First-principles data

At the r2SCAN meta-GGA level, orthorhombic Ta₂Mn (space group Cmcm) shows a states at the Fermi level per eV per atom of its element (Ta 5d) of 0.36 and a states at the Fermi level per eV per atom of its element (Mn 3d) of 0.27.